gaseous NbF5(OMe2) (name: (dimethyl ether)pentafluoroniobium) was studied in binary-encounter-Bethe (BEB) theory on Hartree-Fock orbitals with an ωB97M-V threshold (remark: not checked against measurements), where its electron-impact total ionization cross section (TICS) at 12 eV equals 0.0165 Å², its electron-impact total ionization cross section (TICS) at 15 eV equals 0.220 Å², its electron-impact total ionization cross section (TICS) at 20 eV equals 1.60 Å², its electron-impact total ionization cross section (TICS) at 30 eV equals 6.09 Å², its electron-impact total ionization cross section (TICS) at 50 eV equals 11.0 Å² and its electron-impact total ionization cross section (TICS) at 70 eV equals 13.1 Å². Within binary-encounter-Bethe (BEB) theory on G0W0 levels//ωB97X-D3(BJ), gaseous SnCl2(NH2)2 (name: diamidodichlorotin) (remark: not checked against measurements) is found to have an electron-impact total ionization cross section (TICS) at 12 eV of 0.304 Å², an electron-impact total ionization cross section (TICS) at 15 eV of 2.34 Å², an electron-impact total ionization cross section (TICS) at 20 eV of 6.05 Å², an electron-impact total ionization cross section (TICS) at 30 eV of 11.1 Å², an electron-impact total ionization cross section (TICS) at 50 eV of 15.1 Å² and an electron-impact total ionization cross section (TICS) at 70 eV of 15.8 Å². gaseous CH2FBr (name: bromofluoromethane) was studied in binary-encounter-Bethe (BEB) theory on G0W0 levels//ωB97X-D3(BJ) (remark: not checked against measurements), where its electron-impact total ionization cross section (TICS) at 12 eV equals 0.232 Å², its electron-impact total ionization cross section (TICS) at 15 eV equals 1.12 Å², its electron-impact total ionization cross section (TICS) at 20 eV equals 2.69 Å², its electron-impact total ionization cross section (TICS) at 30 eV equals 5.10 Å², its electron-impact total ionization cross section (TICS) at 50 eV equals 7.17 Å² and its electron-impact total ionization cross section (TICS) at 70 eV equals 7.67 Å². gaseous MgCl(NCO) (name: chloro(isocyanato)magnesium) was studied in binary-encounter-Bethe (BEB) theory on G0W0 levels//ωB97X-D3(BJ) (remark: not checked against measurements), where its electron-impact total ionization cross section (TICS) at 12 eV equals 0.165 Å², its electron-impact total ionization cross section (TICS) at 15 eV equals 1.44 Å², its electron-impact total ionization cross section (TICS) at 20 eV equals 3.88 Å², its electron-impact total ionization cross section (TICS) at 30 eV equals 7.21 Å², its electron-impact total ionization cross section (TICS) at 50 eV equals 9.94 Å² and its electron-impact total ionization cross section (TICS) at 70 eV equals 10.5 Å². gaseous WF5(NHMe) (name: pentafluoro(methylamido)tungsten) was studied in binary-encounter-Bethe (BEB) theory on G0W0 levels//ωB97X-D3(BJ) (remark: not checked against measurements), where its electron-impact total ionization cross section (TICS) at 12 eV equals 0.0714 Å², its electron-impact total ionization cross section (TICS) at 15 eV equals 0.408 Å², its electron-impact total ionization cross section (TICS) at 20 eV equals 2.74 Å², its electron-impact total ionization cross section (TICS) at 30 eV equals 7.40 Å², its electron-impact total ionization cross section (TICS) at 50 eV equals 12.2 Å² and its electron-impact total ionization cross section (TICS) at 70 eV equals 14.2 Å². Within binary-encounter-Bethe (BEB) theory on Hartree-Fock orbitals with an ωB97M-V threshold, gaseous TiCl3(dmae) (name: trichloro(2-dimethylaminoethoxo)titanium) (remark: not checked against measurements) is found to have an electron-impact total ionization cross section (TICS) at 12 eV of 0.314 Å², an electron-impact total ionization cross section (TICS) at 15 eV of 2.39 Å², an electron-impact total ionization cross section (TICS) at 20 eV of 7.73 Å², an electron-impact total ionization cross section (TICS) at 30 eV of 15.8 Å², an electron-impact total ionization cross section (TICS) at 50 eV of 23.0 Å² and an electron-impact total ionization cross section (TICS) at 70 eV of 24.8 Å². Within binary-encounter-Bethe (BEB) theory on G0W0 levels//ωB97X-D3(BJ), gaseous Si(CF3)F (name: fluoro(trifluoromethyl)silicon) (remark: not checked against measurements) is found to have an electron-impact total ionization cross section (TICS) at 12 eV of 0.162 Å², an electron-impact total ionization cross section (TICS) at 15 eV of 0.510 Å², an electron-impact total ionization cross section (TICS) at 20 eV of 1.73 Å², an electron-impact total ionization cross section (TICS) at 30 eV of 4.50 Å², an electron-impact total ionization cross section (TICS) at 50 eV of 7.39 Å² and an electron-impact total ionization cross section (TICS) at 70 eV of 8.54 Å². Within binary-encounter-Bethe (BEB) theory on G0W0 levels//ωB97X-D3(BJ), gaseous ZrCl2Br2 (name: dibromodichlorozirconium) (remark: not checked against measurements) is found to have an electron-impact total ionization cross section (TICS) at 12 eV of 0.262 Å², an electron-impact total ionization cross section (TICS) at 15 eV of 3.21 Å², an electron-impact total ionization cross section (TICS) at 20 eV of 8.23 Å², an electron-impact total ionization cross section (TICS) at 30 eV of 14.3 Å², an electron-impact total ionization cross section (TICS) at 50 eV of 18.5 Å² and an electron-impact total ionization cross section (TICS) at 70 eV of 19.0 Å². Within binary-encounter-Bethe (BEB) theory on G0W0 levels//ωB97X-D3(BJ), gaseous TiCpF3 (name: (cyclopentadienyl)trifluorotitanium) (remark: not checked against measurements) is found to have an electron-impact total ionization cross section (TICS) at 12 eV of 0.443 Å², an electron-impact total ionization cross section (TICS) at 15 eV of 1.31 Å², an electron-impact total ionization cross section (TICS) at 20 eV of 4.67 Å², an electron-impact total ionization cross section (TICS) at 30 eV of 10.2 Å², an electron-impact total ionization cross section (TICS) at 50 eV of 15.4 Å² and an electron-impact total ionization cross section (TICS) at 70 eV of 17.1 Å². gaseous GeFBr3 (name: tribromofluorogermane) was studied in binary-encounter-Bethe (BEB) theory on G0W0 levels//ωB97X-D3(BJ) (remark: not checked against measurements), where its electron-impact total ionization cross section (TICS) at 12 eV equals 0.241 Å², its electron-impact total ionization cross section (TICS) at 15 eV equals 2.52 Å², its electron-impact total ionization cross section (TICS) at 20 eV equals 6.37 Å², its electron-impact total ionization cross section (TICS) at 30 eV equals 11.4 Å², its electron-impact total ionization cross section (TICS) at 50 eV equals 15.1 Å² and its electron-impact total ionization cross section (TICS) at 70 eV equals 15.7 Å². gaseous TiCl4(NMe3) (name: tetrachloro(trimethylamine)titanium) was studied in binary-encounter-Bethe (BEB) theory on G0W0 levels//ωB97X-D3(BJ) (remark: not checked against measurements), where its electron-impact total ionization cross section (TICS) at 12 eV equals 0.515 Å², its electron-impact total ionization cross section (TICS) at 15 eV equals 3.90 Å², its electron-impact total ionization cross section (TICS) at 20 eV equals 10.6 Å², its electron-impact total ionization cross section (TICS) at 30 eV equals 19.9 Å², its electron-impact total ionization cross section (TICS) at 50 eV equals 27.2 Å² and its electron-impact total ionization cross section (TICS) at 70 eV equals 28.6 Å². gaseous SnCl3(dmae) (name: trichloro(2-dimethylaminoethoxo)tin) was studied in binary-encounter-Bethe (BEB) theory on G0W0 levels//ωB97X-D3(BJ) (remark: not checked against measurements), where its electron-impact total ionization cross section (TICS) at 12 eV equals 0.610 Å², its electron-impact total ionization cross section (TICS) at 15 eV equals 3.75 Å², its electron-impact total ionization cross section (TICS) at 20 eV equals 10.2 Å², its electron-impact total ionization cross section (TICS) at 30 eV equals 19.5 Å², its electron-impact total ionization cross section (TICS) at 50 eV equals 27.1 Å² and its electron-impact total ionization cross section (TICS) at 70 eV equals 28.6 Å². gaseous ScCl3(NHMe2) (name: trichloro(dimethylamine)scandium) was studied in binary-encounter-Bethe (BEB) theory on G0W0 levels//ωB97X-D3(BJ) (remark: not checked against measurements), where its electron-impact total ionization cross section (TICS) at 12 eV equals 0.358 Å², its electron-impact total ionization cross section (TICS) at 15 eV equals 3.35 Å², its electron-impact total ionization cross section (TICS) at 20 eV equals 8.51 Å², its electron-impact total ionization cross section (TICS) at 30 eV equals 15.6 Å², its electron-impact total ionization cross section (TICS) at 50 eV equals 21.2 Å² and its electron-impact total ionization cross section (TICS) at 70 eV equals 22.2 Å². gaseous Co(O2CH)2 (name: bis(formato)cobalt) was studied in binary-encounter-Bethe (BEB) theory on Hartree-Fock orbitals with an ωB97M-V threshold (remark: not checked against measurements), where its electron-impact total ionization cross section (TICS) at 12 eV equals 0.0291 Å². Within binary-encounter-Bethe (BEB) theory on G0W0 levels//ωB97X-D3(BJ), gaseous AsOCl (name: chlorooxoarsenic) (remark: not checked against measurements) is found to have an electron-impact total ionization cross section (TICS) at 12 eV of 0.0898 Å², an electron-impact total ionization cross section (TICS) at 15 eV of 1.07 Å², an electron-impact total ionization cross section (TICS) at 20 eV of 3.01 Å², an electron-impact total ionization cross section (TICS) at 30 eV of 5.69 Å², an electron-impact total ionization cross section (TICS) at 50 eV of 7.90 Å² and an electron-impact total ionization cross section (TICS) at 70 eV of 8.36 Å². Within binary-encounter-Bethe (BEB) theory on G0W0 levels//ωB97X-D3(BJ), gaseous SiH3(OAc) (name: (acetato)silane) (remark: not checked against measurements) is found to have an electron-impact total ionization cross section (TICS) at 12 eV of 0.0681 Å², an electron-impact total ionization cross section (TICS) at 15 eV of 0.921 Å², an electron-impact total ionization cross section (TICS) at 20 eV of 3.35 Å², an electron-impact total ionization cross section (TICS) at 30 eV of 7.25 Å², an electron-impact total ionization cross section (TICS) at 50 eV of 10.7 Å² and an electron-impact total ionization cross section (TICS) at 70 eV of 11.6 Å². gaseous AlH2Cl (name: chlorodihydridoaluminium) was studied in binary-encounter-Bethe (BEB) theory on G0W0 levels//ωB97X-D3(BJ) (remark: not checked against measurements), where its electron-impact total ionization cross section (TICS) at 12 eV equals 0.0658 Å², its electron-impact total ionization cross section (TICS) at 15 eV equals 1.11 Å², its electron-impact total ionization cross section (TICS) at 20 eV equals 3.17 Å², its electron-impact total ionization cross section (TICS) at 30 eV equals 5.63 Å², its electron-impact total ionization cross section (TICS) at 50 eV equals 7.21 Å² and its electron-impact total ionization cross section (TICS) at 70 eV equals 7.29 Å². Within binary-encounter-Bethe (BEB) theory on G0W0 levels//ωB97X-D3(BJ), gaseous SnClBr3 (name: tribromochlorotin) (remark: not checked against measurements) is found to have an electron-impact total ionization cross section (TICS) at 12 eV of 0.387 Å², an electron-impact total ionization cross section (TICS) at 15 eV of 3.51 Å², an electron-impact total ionization cross section (TICS) at 20 eV of 8.59 Å², an electron-impact total ionization cross section (TICS) at 30 eV of 14.7 Å², an electron-impact total ionization cross section (TICS) at 50 eV of 18.8 Å² and an electron-impact total ionization cross section (TICS) at 70 eV of 19.0 Å². Within binary-encounter-Bethe (BEB) theory on G0W0 levels//ωB97X-D3(BJ), gaseous POF2 (name: difluorooxophosphorus) (remark: not checked against measurements) is found to have an electron-impact total ionization cross section (TICS) at 12 eV of 0.0140 Å², an electron-impact total ionization cross section (TICS) at 15 eV of 0.239 Å², an electron-impact total ionization cross section (TICS) at 20 eV of 1.08 Å², an electron-impact total ionization cross section (TICS) at 30 eV of 3.02 Å², an electron-impact total ionization cross section (TICS) at 50 eV of 5.10 Å² and an electron-impact total ionization cross section (TICS) at 70 eV of 5.93 Å². Within binary-encounter-Bethe (BEB) theory on Hartree-Fock orbitals with an ωB97M-V threshold, gaseous CrOBr3 (name: tribromooxochromium) (remark: not checked against measurements; its ionization threshold is unsure) is found to have an electron-impact total ionization cross section (TICS) at 12 eV of 0.288 Å². gaseous BCl3(thf) (name: trichloro(tetrahydrofuran)boron) was studied in binary-encounter-Bethe (BEB) theory on G0W0 levels//ωB97X-D3(BJ) (remark: not checked against measurements), where its electron-impact total ionization cross section (TICS) at 12 eV equals 0.644 Å², its electron-impact total ionization cross section (TICS) at 15 eV equals 3.29 Å², its electron-impact total ionization cross section (TICS) at 20 eV equals 8.67 Å², its electron-impact total ionization cross section (TICS) at 30 eV equals 16.6 Å², its electron-impact total ionization cross section (TICS) at 50 eV equals 23.1 Å² and its electron-impact total ionization cross section (TICS) at 70 eV equals 24.4 Å². gaseous CoH2 (name: cobalt dihydride) was studied in binary-encounter-Bethe (BEB) theory on Hartree-Fock orbitals with an ωB97M-V threshold (remark: not checked against measurements; its ionization threshold is unsure), where its electron-impact total ionization cross section (TICS) at 12 eV equals 0.355 Å². gaseous InBr3(CO) (name: tribromo(carbonyl)indium) was studied in binary-encounter-Bethe (BEB) theory on G0W0 levels//ωB97X-D3(BJ) (remark: not checked against measurements), where its electron-impact total ionization cross section (TICS) at 12 eV equals 0.910 Å², its electron-impact total ionization cross section (TICS) at 15 eV equals 4.04 Å², its electron-impact total ionization cross section (TICS) at 20 eV equals 8.52 Å², its electron-impact total ionization cross section (TICS) at 30 eV equals 14.2 Å², its electron-impact total ionization cross section (TICS) at 50 eV equals 18.5 Å² and its electron-impact total ionization cross section (TICS) at 70 eV equals 19.1 Å². Within binary-encounter-Bethe (BEB) theory on G0W0 levels//ωB97X-D3(BJ), gaseous C2F (name: fluoroethynyl radical) (remark: not checked against measurements) is found to have an electron-impact total ionization cross section (TICS) at 12 eV of 0.0293 Å², an electron-impact total ionization cross section (TICS) at 15 eV of 0.549 Å², an electron-impact total ionization cross section (TICS) at 20 eV of 1.37 Å², an electron-impact total ionization cross section (TICS) at 30 eV of 2.76 Å², an electron-impact total ionization cross section (TICS) at 50 eV of 4.12 Å² and an electron-impact total ionization cross section (TICS) at 70 eV of 4.56 Å². Within binary-encounter-Bethe (BEB) theory on G0W0 levels//ωB97X-D3(BJ), gaseous CF2BrI (name: bromodifluoroiodomethane) (remark: not checked against measurements) is found to have an electron-impact total ionization cross section (TICS) at 12 eV of 0.598 Å², an electron-impact total ionization cross section (TICS) at 15 eV of 2.37 Å², an electron-impact total ionization cross section (TICS) at 20 eV of 5.07 Å², an electron-impact total ionization cross section (TICS) at 30 eV of 8.93 Å², an electron-impact total ionization cross section (TICS) at 50 eV of 12.0 Å² and an electron-impact total ionization cross section (TICS) at 70 eV of 12.6 Å². gaseous SnMe3(O2CH) (name: (formato)trimethyltin) was studied in binary-encounter-Bethe (BEB) theory on G0W0 levels//ωB97X-D3(BJ) (remark: not checked against measurements), where its electron-impact total ionization cross section (TICS) at 12 eV equals 0.495 Å², its electron-impact total ionization cross section (TICS) at 15 eV equals 2.07 Å², its electron-impact total ionization cross section (TICS) at 20 eV equals 6.26 Å², its electron-impact total ionization cross section (TICS) at 30 eV equals 12.4 Å², its electron-impact total ionization cross section (TICS) at 50 eV equals 17.4 Å² and its electron-impact total ionization cross section (TICS) at 70 eV equals 18.5 Å². Within binary-encounter-Bethe (BEB) theory on G0W0 levels//ωB97X-D3(BJ), gaseous Zr(SH)4 (name: tetrakis(sulfanyl)zirconium) (remark: not checked against measurements) is found to have an electron-impact total ionization cross section (TICS) at 12 eV of 1.54 Å², an electron-impact total ionization cross section (TICS) at 15 eV of 5.10 Å², an electron-impact total ionization cross section (TICS) at 20 eV of 10.6 Å², an electron-impact total ionization cross section (TICS) at 30 eV of 17.2 Å², an electron-impact total ionization cross section (TICS) at 50 eV of 21.4 Å² and an electron-impact total ionization cross section (TICS) at 70 eV of 21.6 Å². gaseous BH2(NH2) (name: aminoborane) was studied in binary-encounter-Bethe (BEB) theory on G0W0 levels//ωB97X-D3(BJ) (remark: not checked against measurements), where its electron-impact total ionization cross section (TICS) at 12 eV equals 0.0455 Å², its electron-impact total ionization cross section (TICS) at 15 eV equals 0.619 Å², its electron-impact total ionization cross section (TICS) at 20 eV equals 1.81 Å², its electron-impact total ionization cross section (TICS) at 30 eV equals 3.62 Å², its electron-impact total ionization cross section (TICS) at 50 eV equals 5.07 Å² and its electron-impact total ionization cross section (TICS) at 70 eV equals 5.37 Å². Within binary-encounter-Bethe (BEB) theory on Hartree-Fock orbitals with an ωB97M-V threshold, gaseous YCl3(PMe3) (name: trichloro(trimethylphosphine)yttrium) (remark: not checked against measurements) is found to have an electron-impact total ionization cross section (TICS) at 12 eV of 0.343 Å², an electron-impact total ionization cross section (TICS) at 15 eV of 3.37 Å², an electron-impact total ionization cross section (TICS) at 20 eV of 9.21 Å², an electron-impact total ionization cross section (TICS) at 30 eV of 17.2 Å², an electron-impact total ionization cross section (TICS) at 50 eV of 23.5 Å² and an electron-impact total ionization cross section (TICS) at 70 eV of 24.7 Å². gaseous NbF4(NHMe) (name: tetrafluoro(methylamido)niobium) was studied in binary-encounter-Bethe (BEB) theory on G0W0 levels//ωB97X-D3(BJ) (remark: not checked against measurements), where its electron-impact total ionization cross section (TICS) at 12 eV equals 0.121 Å², its electron-impact total ionization cross section (TICS) at 15 eV equals 0.519 Å², its electron-impact total ionization cross section (TICS) at 20 eV equals 2.90 Å², its electron-impact total ionization cross section (TICS) at 30 eV equals 7.18 Å², its electron-impact total ionization cross section (TICS) at 50 eV equals 11.5 Å² and its electron-impact total ionization cross section (TICS) at 70 eV equals 13.2 Å². Within binary-encounter-Bethe (BEB) theory on G0W0 levels//ωB97X-D3(BJ), gaseous PH2(NCO) (name: (isocyanato)phosphine) (remark: not checked against measurements) is found to have an electron-impact total ionization cross section (TICS) at 12 eV of 0.307 Å², an electron-impact total ionization cross section (TICS) at 15 eV of 1.07 Å², an electron-impact total ionization cross section (TICS) at 20 eV of 2.86 Å², an electron-impact total ionization cross section (TICS) at 30 eV of 5.65 Å², an electron-impact total ionization cross section (TICS) at 50 eV of 8.09 Å² and an electron-impact total ionization cross section (TICS) at 70 eV of 8.70 Å². Within binary-encounter-Bethe (BEB) theory on G0W0 levels//ωB97X-D3(BJ), gaseous SiMe3(nPr) (name: trimethyl(propyl)silane) (remark: not checked against measurements) is found to have an electron-impact total ionization cross section (TICS) at 12 eV of 0.519 Å², an electron-impact total ionization cross section (TICS) at 15 eV of 2.74 Å², an electron-impact total ionization cross section (TICS) at 20 eV of 8.12 Å², an electron-impact total ionization cross section (TICS) at 30 eV of 15.7 Å², an electron-impact total ionization cross section (TICS) at 50 eV of 21.4 Å² and an electron-impact total ionization cross section (TICS) at 70 eV of 22.3 Å².